Calculations on PtNi<sub>2</sub>Ga (I-4m2) with PET-OMat-S (machine-learned potential) yield a polycrystalline shear modulus in the Voigt-Reuss-Hill approximation of 58.18 GPa, a VRH-averaged elastic modulus E of 158.2 GPa, an elastic constant C<sub>11</sub> of 241.6 GPa, an elastic constant C<sub>12</sub> of 148.0 GPa, an elastic constant C<sub>13</sub> of 169.8 GPa and an elastic constant C<sub>33</sub> of 233.6 GPa.

Calculations on neutral antisite silver on the scandium sublattice in ScAg<sub>2</sub>Zn (P4mm) (32-atom cell, from the pure elements) with r²SCAN yield an energy of formation of 0.76 eV.